{"compound": "3C-SiC", "space_group": "F-43m", "system": "Cr on Si's site, neutral, 2 unpaired electrons, 1e20 defects/cm³", "method": "HSE06 (partly with r2SCAN force constants) + T-matrix and Boltzmann transport", "remark": "the same calculation in r2SCAN missed its lab check; leaves out scattering by the defect's spin or reorientation; may not be converged in the phonon mesh; from a small supercell, whose images affect the defect strongly", "lattice thermal conductivity at 300 K with defect scattering from the mass difference only [W/m-K]": 358, "lattice thermal conductivity κL at 300 K including only the force-constant perturbation of the defect [W/m-K]": 395}